Computed values

Zr8Mo4CN3 [P-3m1] by r2SCAN+SOC → density of states within about 0.4 eV of the Fermi level 0.893 states/eV per atom
TiVO4 [I-4m2], started as F222 by r2SCAN → density of states within about 0.4 eV of the Fermi level 0.419 states/eV per atom, spin polarisation near the Fermi level 98.71 %, largest spin moment on one atom 0.832 μB
orthorhombic VWNb2O8 [Cmm2] by r2SCAN (remark: not the ground state) → density of states within about 0.4 eV of the Fermi level 0.244 states/eV per atom, spin polarisation near the Fermi level 28.34 %, largest spin moment on one atom 1.580 μB
monoclinic MoTi5N6 [C2/m], -2.4% uniaxial deformation along [001] by WC → density of states within about 0.4 eV of the Fermi level 0.438 states/eV per atom
rhombohedral Ge3BiGaTe6 [R3m] by vdW-DF-cx (remark: doubtful: the average over energy may be far from the value at the Fermi level itself, and can even change the other way) → density of states within about 0.4 eV of the Fermi level 0.356 states/eV per atom
SnSi7C4Ge4 [P3m1], at 20 GPa by PBE (remark: doubtful: the cells may differ in a second way, such as a distortion that only some of them made, so their differences needn't come from the stated change) → density of states within about 0.4 eV of the Fermi level 0.271 states/eV per atom
trigonal FeMn2O3 [P-3m1] by r2SCAN → density of states within about 0.4 eV of the Fermi level 0.303 states/eV per atom, largest spin moment on one atom 4.166 μB
cubic CrTe2 [Pa-3], ↑↓↑↓ spin stacking of (111) planes by revPBE → density of states within about 0.4 eV of the Fermi level 0.650 states/eV per atom, largest spin moment on one atom 2.943 μB
orthorhombic Mo2WTaSi8 [Cmm2], 1.5 GPa by PBE → density of states within about 0.4 eV of the Fermi level 0.238 states/eV per atom
monoclinic SbGaAs2 [Cm] by PBEsol → density of states within about 0.4 eV of the Fermi level 0.282 states/eV per atom
monoclinic CrNb3Hf3N7 [Cm] by PBE → density of states within about 0.4 eV of the Fermi level 0.321 states/eV per atom
orthorhombic Al2NiRu [Cmmm], P4/mmm-ordered, unlike-pair fraction 67% by PBEsol → density of states within about 0.4 eV of the Fermi level 0.264 states/eV per atom, energy relative to the Cmmm order -10.49 meV/atom